CaYGa₄ [No. 191]
functional: r2SCAN
reflectivity for light of wavelength 450 nm: 40 %
reflectivity for light of wavelength 550 nm: 47 %
reflectivity for light of wavelength 633 nm: 47 %
reflectivity for light of wavelength 650 nm: 47 %

Pd₂Pt₉Zn [No. 123]
functional: r2SCAN
cell volume per atom: 15.0 A^3/atom

HfRhPdGa [I-4m2]
functional: r2SCAN
imaginary dielectric function ε2 (interband only) at 0.5 eV: 61
imaginary dielectric function ε2 (interband only) at 0.75 eV: 33
imaginary dielectric function ε2 (interband only) at 1 eV: 22
imaginary dielectric function ε2 (interband only) at 1.25 eV: 21
imaginary dielectric function ε2 (interband only) at 1.5 eV: 25
imaginary dielectric function ε2 (interband only) at 2 eV: 22

Sc₂InS [No. 160]
functional: r2SCAN
unsigned quadrupole coupling constant (QCC) of S: 0.881 MHz
highest nuclear quadrupole resonance frequency of sulfur: 0.441 MHz